Computed values

Q: What does SCAN+rVV10 give for the (100) surface of Mg3ZnIn in C2/m (10.0 Å film)?
A: The work function is 3.61 eV.